First-principles data

We ran transition-state theory on HSE06-D3(BJ)//r²SCAN+rVV10 on the reaction O-H* + SiMe3(OMe) → O-SiMe3* + MeOH (SiMe3(OMe) = methoxytrimethylsilane) on amorphous SiO2 with 4.1 OH per nm² (1.45 nm² cell, gas at 10 Pa) (remark: r2SCAN+rVV10 missed its lab check on sticking probabilities; one patch of a glass that a learned potential made; the slab has a lower form) and found that its Arrhenius activation energy Ea with the adsorbed state as initial state, T = 250 °C is 1.57 eV, its log10 k_fwd (k_fwd in s⁻¹, adsorbed reactant) at 250 °C is -3.6, its base-10 logarithm of the reverse rate coefficient in s⁻¹ at 250 °C is -2.2 and its log10 of the reactive sticking probability at 250 °C is -11.9.

We ran transition-state theory on optB88-vdW//r²SCAN+rVV10 on the reaction SiH3(NiPr2) → SiH2(NiPr2)* + H* (SiH3(NiPr2) = (diisopropylamino)silane) at a full inhibitor layer of aniline (bound by aniline → C6H6N* + ½ H2; 2.6 per nm²), less one molecule per cell, on clean Mo(110) (1.54 nm² supercell, gas pressure 10 Pa) (remark: not checked against measurements; from a constrained structure, not a true saddle; the true top may be higher; with estimated vibrations) and found that its Arrhenius activation energy Ea with the adsorbed state as initial state, T = 250 °C is 0.23 eV, its log10 k_fwd (k_fwd in s⁻¹, adsorbed reactant) at 250 °C is 10.9 and its log10 of the reactive sticking probability at 250 °C is 0.0.

When the reaction Si2Cl6 → Si2Cl3* + Cl* + Cl* + Cl* (in which further bonds part too) on clean W(110) (1.13 nm² supercell, gas pressure 10 Pa) is calculated with transition-state theory on rev-vdW-DF2//r²SCAN+rVV10 (remark: this method missed its lab check on sticking probabilities; a lower, reacted state exists), the Arrhenius activation energy Ea with the adsorbed state as initial state, T = 250 °C is 0.10 eV, the log10 k_fwd (k_fwd in s⁻¹, adsorbed reactant) at 250 °C is 11.4 and the log10 of the reactive sticking probability at 250 °C is -0.5.

We ran transition-state theory on HSE06-D3(BJ)//r²SCAN+rVV10 on the reaction C2H3O2* + H2 → AcOH + H* at a full inhibitor layer of acetic acid (bound by AcOH + OH* → C2H3O2* + H2O; 4.1 per nm²) on a-TiO2 with a surface OH coverage of 4.1 per nm² (1.46 nm² supercell, gas pressure 10 Pa) (remark: r2SCAN+rVV10 missed its lab check on layers' densities and losses; a higher saddle may lie on the way; one patch of a glass that a learned potential made) and found that its Arrhenius activation energy Ea with the adsorbed state as initial state, T = 250 °C is 1.60 eV, its log10 k_fwd (k_fwd in s⁻¹, adsorbed reactant) at 250 °C is -3.9, its base-10 logarithm of the reverse rate coefficient in s⁻¹ at 250 °C is 8.9 and its log10 of the reactive sticking probability at 250 °C is -18.0.

When the reaction CH3S* + H2 → MeSH + H* at a full inhibitor layer of methanethiol (bound by MeSH + OH* → CH3S* + H2O; 4.5 per nm²) on a-Al2O3 with a surface OH coverage of 7.2 per nm² (1.11 nm² supercell, gas pressure 10 Pa) is calculated with transition-state theory on r²SCAN+rVV10 (remark: this method missed its lab check on layers' densities and losses; one patch of a glass that a learned potential made; the slab has a lower form), the Arrhenius activation energy Ea with the adsorbed state as initial state, T = 250 °C is 1.50 eV, the log10 of the pre-exponential factor for the reaction from the adsorbed state in s⁻¹ at 250 °C is 10.4, the log10 k_fwd (k_fwd in s⁻¹, adsorbed reactant) at 250 °C is -4.1, the base-10 logarithm of the reverse rate coefficient in s⁻¹ at 250 °C is 4.3, the activation energy from the local Arrhenius slope for gaseous product desorption at 250 °C is 0.53 eV and the base-10 logarithm of the Arrhenius A factor for release of the gaseous product from the surface, in s⁻¹, at 250 °C is 15.8.

When the reaction O-H* + Hf(MeCp)2Me(OMe) → O-Hf(MeCp)2Me* + MeOH (Hf(MeCp)2Me(OMe) = methoxo(methyl)bis(methylcyclopentadienyl)hafnium) on Cu2O(100) with 5.6 bridging OH per nm² (a model of copper's native oxide) (1.43 nm² cell, gas at 10 Pa) is calculated with transition-state theory on optB88-vdW//r²SCAN+rVV10 (remark: r2SCAN+rVV10 missed its lab check on sticking probabilities), the Arrhenius activation energy Ea with the adsorbed state as initial state, T = 250 °C is 0.61 eV, the log10 k_fwd (k_fwd in s⁻¹, adsorbed reactant) at 250 °C is 5.4, the base-10 logarithm of the reverse rate coefficient in s⁻¹ at 250 °C is 10.6 and the log10 of the reactive sticking probability at 250 °C is -3.2.

When the reaction [CH3O3S]* + HfCl4 → Cl* + [CH3O3S]HfCl3* at a full inhibitor layer of methanesulfonic acid (bound by MeSO3H → CH3SO3* + ½ H2; 5.7 per nm²) on bare Ru(0001) (1.57 nm² cell, gas at 10 Pa) is calculated with transition-state theory on rev-vdW-DF2//r²SCAN+rVV10 (remark: not checked against measurements; from a constrained structure, not a true saddle; the top may be a constrained point on the way into the layer; with estimated vibrations), the Arrhenius activation energy Ea with the adsorbed state as initial state, T = 250 °C is 1.43 eV, the log10 k_fwd (k_fwd in s⁻¹, adsorbed reactant) at 250 °C is -1.2, the base-10 logarithm of the reverse rate coefficient in s⁻¹ at 250 °C is 4.2 and the log10 of the forward rate per site in s⁻¹ at 250 °C, ignoring the reverse reaction is -1.6.

We ran transition-state theory on optB88-vdW//r²SCAN+rVV10 on the reaction CHO2* + H2O → HCOOH + OH* at a full inhibitor layer of HCOOH (bound by HCOOH + NH2* → CHO2* + NH3; 4.3 per nm²) on amorphous Si3N4, surface groups: 4.3 NH2/nm² + 4.3 NH/nm² (1.16 nm² supercell, gas pressure 10 Pa) (remark: r2SCAN+rVV10 missed its lab check on layers' densities and losses; its edge-sharing tetrahedra may be unusually reactive; one patch of a glass that a learned potential made; the slab has a lower form) and found that its Arrhenius activation energy Ea with the adsorbed state as initial state, T = 250 °C is 0.71 eV, its log10 k_fwd (k_fwd in s⁻¹, adsorbed reactant) at 250 °C is 4.2, its base-10 logarithm of the reverse rate coefficient in s⁻¹ at 250 °C is 8.0 and its log10 of the reactive sticking probability at 250 °C is -7.7.

When the reaction C2H5O* + H2 → EtOH + H* at a full inhibitor layer of ethanol (bound by EtOH + OH* → C2H5O* + H2O; 5.9 per nm²) on a-HfO2 with a surface OH coverage of 6.7 per nm² (1.19 nm² supercell, gas pressure 10 Pa) is calculated with transition-state theory on HSE06-D3(BJ)//r²SCAN+rVV10 (remark: r2SCAN+rVV10 missed its lab check on layers' densities and losses; one patch of a glass that a learned potential made; the reference surface relaxed to a lower form), the Arrhenius activation energy Ea with the adsorbed state as initial state, T = 250 °C is 1.14 eV, the log10 k_fwd (k_fwd in s⁻¹, adsorbed reactant) at 250 °C is 0.7, the base-10 logarithm of the reverse rate coefficient in s⁻¹ at 250 °C is 11.9, the activation energy from the local Arrhenius slope for gaseous product desorption at 250 °C is 0.53 eV, the decadic logarithm of the rate constant for release of the gaseous product from the surface in s⁻¹ at 250 °C is 12.2 and the log10 of the reactive sticking probability at 250 °C is -13.2.

When the reaction Zr(NMe2)4 → C8H23N4Zr* + H* (by C-H scission; Zr(NMe2)4 = tetrakis(dimethylamido)zirconium) at a full inhibitor layer of acetic acid (bound by AcOH → C2H3O2* + ½ H2; 6.7 per nm²) on clean Cu(111) (1.48 nm² supercell, gas pressure 10 Pa) is calculated with transition-state theory on rev-vdW-DF2//r²SCAN+rVV10 (remark: not checked against measurements; an unconfirmed saddle; the inhibitors move aside, over an unknown barrier; with estimated vibrations), the Arrhenius activation energy Ea with the adsorbed state as initial state, T = 250 °C is 1.17 eV, the log10 k_fwd (k_fwd in s⁻¹, adsorbed reactant) at 250 °C is -0.6, the base-10 logarithm of the reverse rate coefficient in s⁻¹ at 250 °C is 5.2 and the log10 of the reactive sticking probability at 250 °C is -16.0.

We ran transition-state theory on rev-vdW-DF2//r²SCAN+rVV10 on the reaction [C2H3O2]* + HfCl4 → Cl* + [C2H3O2]HfCl3* at a full inhibitor layer of acetic acid (bound by AcOH + OH* → C2H3O2* + H2O; 4.1 per nm²) on OH-terminated a-MoO3 (4.1 OH/nm²) as a model for molybdenum native oxide (1.46 nm² supercell, gas pressure 10 Pa) (remark: not checked against measurements; a lower path may exist; a structure isn't fully relaxed; from a constrained structure, not a true saddle; one patch of a glass that a learned potential made; other bonds change too; the reference layer relaxed to a lower form; with estimated vibrations) and found that its Arrhenius activation energy Ea with the adsorbed state as initial state, T = 250 °C is 0.79 eV, its log10 k_fwd (k_fwd in s⁻¹, adsorbed reactant) at 250 °C is 5.5 and its log10 of the forward rate per site in s⁻¹ at 250 °C, ignoring the reverse reaction is 1.5.

When the reaction Mo(cht)(CO)3 → Mo(cht)(CO)2* + CO (Mo(cht)(CO)3 = tricarbonyl(cycloheptatriene)molybdenum) on a-Ta2O5 with a surface OH coverage of 4.7 per nm² (1.27 nm² supercell, gas pressure 10 Pa) is calculated with transition-state theory on rev-vdW-DF2//r²SCAN+rVV10 (remark: this method missed its lab check on sticking probabilities; one patch of a glass that a learned potential made; other bonds change too; the slab has a lower form), the Arrhenius activation energy Ea with the adsorbed state as initial state, T = 250 °C is 1.64 eV, the log10 k_fwd (k_fwd in s⁻¹, adsorbed reactant) at 250 °C is -3.8, the base-10 logarithm of the reverse rate coefficient in s⁻¹ at 250 °C is 5.9 and the log10 of the reactive sticking probability at 250 °C is -11.8.